First-principles data

Na(111) (Im-3m)/ZrSe2(0001) (P-3m1) stack by r²SCAN+rVV10 (remark: this method failed a lab check: work of separation) → work of separation 1.14 J m-2
film of Pb2ZrTiO6(110) (I4mm) [perovskite (100)] on CsPbBr3(010) (Pnma) by r²SCAN+rVV10 with HSE06 band edges → VBM of Pb2ZrTiO6 relative to CsPbBr3 -1.58 eV, CBM of Pb2ZrTiO6 relative to CsPbBr3 0.216 eV
Sr(10-11) (P63/mmc)/SrAgP(10-10) (P63/mmc) stack, coincidence cell 2 by r²SCAN+rVV10 → minimum atom–atom distance between film and substrate 3.03 Å, interface dipole -0.817 eV
La(0001) (P63/mmc)/BaS(100) (Fm-3m) stack by r²SCAN+rVV10 (remark: this method failed a lab check: work of separation) → work of separation 0.806 J m-2
ScN(100) (Fm-3m)/GeO2(100) (P42/mnm) stack, coincidence cell 2 by r²SCAN+rVV10 → work of separation 0.555 J m-2, minimum atom–atom distance between film and substrate 2.46 Å, interface dipole -1.37 eV
Pm-3n W(100) on P-421m AgYTe2(001) by r²SCAN+rVV10 (remark: this method failed a lab check: work of separation) → work of separation 2.13 J m-2
junction between GaSb and In0.3125Ga0.6875As0.5625Sb0.4375 grown on GaSb(001) by HSE06 + SOC → CBM of In0.3125Ga0.6875As0.5625Sb0.4375 relative to GaSb -0.551 eV, VBM of GaSb relative to In0.3125Ga0.6875As0.5625Sb0.4375 0.172 eV, calculated band gap Eg of GaSb 0.589 eV, calculated band gap Eg of In0.3125Ga0.6875As0.5625Sb0.4375 0.210 eV
InOBr/GeSe van der Waals heterostructure by r²SCAN+rVV10 → adhesion energy 12.8 meV/Å^2, van der Waals gap 3.40 Å, interface dipole -0.0522 eV
monoclinic NiO4Te (P21/c, #14) by r²SCANh → total magnetic moment per atom 0.00 μ_B/atom
Ir(110) (Fm-3m)/Cu2SiSe3(010) (Cc) stack by r²SCAN+rVV10 → minimum atom–atom distance between film and substrate 2.38 Å, interface dipole 0.289 eV
NbS2/single-layer ZrS2 junction by r²SCAN+rVV10 → rigid work of separation 0.259 J m-2, equilibrium interlayer distance deq 3.24 Å, WF of the contact 6.29 eV, E_vac(with sheet) − E_vac(without sheet) -0.0967 eV
Ta3Ir on top of amorphous HfO2 by r2SCAN (remark: a learned potential made the glass) → vacuum work function of the electrode cleaved from the insulator 3.97 eV, unrelaxed work of adhesion 3.41 J m-2